Computed values

[r²SCAN+rVV10] orthorhombic Bi2Se3 in Immm: calculated gap's slope with the logarithm of the volume = 3.13 eV, gap's slope with pressure = -119.2 meV per GPa, calculated least direct gap's slope with the logarithm of the volume = 3.13 eV
[r²SCAN+rVV10] monoclinic SnBeNaF7 in P2_1/c: calculated gap's slope with the logarithm of the volume = 0.59 eV, gap's slope with pressure = -43.7 meV per GPa, calculated least direct gap's slope with the logarithm of the volume = 0.59 eV
[DFT (r2SCAN)] stannite-type InMn2CuSe4: calculated gap's slope with the logarithm of the volume = -3.05 eV, gap's slope with pressure = 54.1 meV per GPa, calculated least direct gap's slope with the logarithm of the volume = -3.08 eV, growth of the moments for 1% more volume = 0.22 %
[r²SCAN+rVV10] KTlWO4 in P-1: calculated gap's slope with the logarithm of the volume = 1.14 eV, gap's slope with pressure = -61.0 meV per GPa